Calculated properties

the gas-phase dissociative ionization e⁻ + RuCpH → RuCp⁺ + H + 2 e⁻ by B2GP-PLYP-D3(BJ)//ωB97X-D3(BJ) (remark: not checked against measurements) → thermochemical threshold energy at 0 K 8.77 eV
gas-phase dissociative electron attachment e⁻ + SiMe2(OMe) → SiMe2⁻ + OCH3 by ωB97M-V//ωB97X-D3(BJ) (remark: not checked against measurements) → thermochemical threshold energy at 0 K 3.27 eV
gas-phase dissociative electron attachment e⁻ + RhMe(CO) → Rh(CO) + CH3⁻ by r2SCAN-D4//ωB97X-D3(BJ) (remark: not checked against measurements) → thermochemical threshold energy at 0 K 2.50 eV
the gas-phase dissociative electron attachment e⁻ + C2H6 → CH3⁻ + CH3, parent molecule: ethane by ωB97M-V//ωB97X-D3(BJ) (remark: not checked against measurements) → thermochemical threshold energy at 0 K 3.78 eV
the gas-phase dissociative electron attachment e⁻ + RuMe2 → RuMe + CH3⁻ by B2GP-PLYP-D3(BJ)//ωB97X-D3(BJ) (remark: not checked against measurements) → thermochemical threshold energy at 0 K 2.34 eV
the gas-phase dissociative ionization e⁻ + InMeF → InF + CH3⁺ + 2 e⁻ by r2SCAN-D4//ωB97X-D3(BJ) (remark: not checked against measurements) → thermochemical threshold energy at 0 K 10.65 eV
the gas-phase ion-pair formation e⁻ + LuCl → Lu⁺ + Cl⁻ + e⁻ by PBE0-D3(BJ)//ωB97X-D3(BJ) (remark: not checked against measurements) → thermochemical threshold energy at 0 K 7.55 eV
electron-impact fragmentation of IrBr2 gas into the cation IrBr⁺ and the atomic anion Br⁻ by B2GP-PLYP-D3(BJ)//ωB97X-D3(BJ) (remark: not checked against measurements) → thermochemical threshold energy at 0 K 9.00 eV
gas-phase dissociative ionization e⁻ + CoMe(CO)2 → Co(CO)2⁺ + CH3 + 2 e⁻ by r2SCAN-D4//ωB97X-D3(BJ) (remark: not checked against measurements) → thermochemical threshold energy at 0 K 9.12 eV
the gas-phase dissociative ionization e⁻ + Se(NEtMe)(OH) → Se(NEtMe)⁺ + OH + 2 e⁻ by PBE0-D3(BJ)//ωB97X-D3(BJ) (remark: not checked against measurements) → thermochemical threshold energy at 0 K 10.13 eV
gas-phase dissociative ionization e⁻ + SiMe3(StBu) → SiMe3 + StBu⁺ (rearranged) + 2 e⁻ by ωB97M-V//ωB97X-D3(BJ) (remark: not checked against measurements) → thermochemical threshold energy at 0 K 10.23 eV
gas-phase dissociative electron attachment e⁻ + Hf(SiMe3)(OMe)3 → Hf(OMe)3 + SiMe3⁻ by B2GP-PLYP-D3(BJ)//ωB97X-D3(BJ) (remark: not checked against measurements) → thermochemical threshold energy at 0 K 2.10 eV